Calculated properties

AuNi2Sn (No. 139), In incorporated on the Sn sublattice, substituted fraction x = 1/8 by DFT-PBEsol → density of electronic states g(E) within roughly 0.4 eV on either side of the Fermi level 0.550 states/eV per atom
AgGa6 (No. 123), neutral Ga vacancy (12-fold site), calculated in a cell of 28 atoms by EV93 → density of electronic states g(E) within roughly 0.4 eV on either side of the Fermi level 0.374 states/eV per atom